Calculated properties

Q: What does r²SCAN give for monoclinic Ti₂Ga₂O₇ in C2/c?
A: The ρ_calc is 4.24 g/cm³, the E_hull (compound itself excluded from the hull) is 72 meV atom⁻¹ and the cohesive energy is 5.87 eV/atom.

Task: estimate the r2SCAN+rVV10 result for rhombohedral HfNa₂Te₃ in R3̄.
Answer: ρ_calc 5.75 g/cm³, E_hull (compound itself excluded from the hull) -46 meV atom⁻¹ and cohesive energy 3.83 eV/atom

Q: What does r²SCAN give for orthorhombic ordered TiGe₀.₅Si₁.₅ in Pmma?
A: The ρ_calc is 4.77 g/cm³, the E_hull (compound itself excluded from the hull) is 28 meV atom⁻¹, the cohesive energy is 5.04 eV/atom and the DOS at the Fermi level is 0.23 per eV per atom.

Task: estimate the DFT-LDA result for monoclinic sodium tetrathioantimonate (Na₃SbS₄) in C2.
Answer: ρ_calc 2.75 g/cm³ and E_hull (compound itself excluded from the hull) 57 meV atom⁻¹

Task: estimate the GGA-PBEsol result for tetragonal Mo₅Ti₁₁N₁₅ in P4mm.
Answer: ρ_calc 6.75 g/cm³, E_hull (compound itself excluded from the hull) 55 meV atom⁻¹ and DOS at the Fermi level 0.36 per eV per atom

Task: estimate the r²SCAN result for rhombohedral SrRb₃IO₆ in R3.
Answer: ρ_calc 4.47 g/cm³, E_hull (compound itself excluded from the hull) 7 meV atom⁻¹ and cohesive energy 3.61 eV/atom

Task: estimate the r2SCAN+rVV10 result for Mg12Cd2SnTe16 in Imm2.
Answer: ρ_calc 4.22 g/cm³ and cohesive energy 3.04 eV/atom

Task: estimate the r2SCAN+U result for monoclinic V₂ScSr₂O₉ in P2₁/m.
Answer: ρ_calc 3.97 g/cm³ and E_hull (compound itself excluded from the hull) 88 meV atom⁻¹

Task: estimate the r²SCAN result for tetragonal Th₂Sr₂GeSe₃ in I4/mmm.
Answer: ρ_calc 6.93 g/cm³, E_hull (compound itself excluded from the hull) 128 meV atom⁻¹, cohesive energy 5.12 eV/atom and DOS at the Fermi level 0.39 per eV per atom

Q: What does r2SCAN+U give for CoGeTeO6 in Cm?
A: The ρ_calc is 6.28 g/cm³ and the E_hull (compound itself excluded from the hull) is 32 meV atom⁻¹.

Q: What does vdW-DF-cx give for SiSe in Cmcm?
A: The ρ_calc is 3.61 g/cm³ and the E_hull (compound itself excluded from the hull) is 50 meV atom⁻¹.

Task: estimate the r²SCAN result for monoclinic Na₂Ba₂O₆ in C2/m.
Answer: ρ_calc 4.53 g/cm³, E_hull (compound itself excluded from the hull) 14 meV atom⁻¹ and cohesive energy 4.04 eV/atom